Calculated properties

formula  functional  remark  result
a single Ag adatom on Ir(111) under 1.5% of biaxial tension  RPBE  not checked against measurements  hopping diffusion barrier in the easiest direction 0.092 eV
isolated B adatom on Ru(10-10)  r2SCAN+rVV10  this method missed its lab check on barriers; the slab's magnetism may be an artefact  hopping diffusion barrier in the easiest direction 0.775 eV; hopping diffusion barrier in the second easiest direction 1.083 eV
single Co adatom on O-covered Cu(111) (θ_O = 0.25 ML)  RPBE  not checked against measurements; the search for paths was incomplete; the adatom is metastable, as it's lower once it enters or rearranges the surface; the added element's arrangement is assumed  hopping diffusion barrier in the easiest direction 0.597 eV
single Fe_ad on Si(111) with all top-layer Si atoms singly Cl-terminated  HSE06//r2SCAN+rVV10  the same calculation in r2SCAN+rVV10 missed its lab check on barriers; the adatom is metastable, as it's lower once it enters or rearranges the surface; it may sink or react before it hops  hopping diffusion barrier in the easiest direction 0.632 eV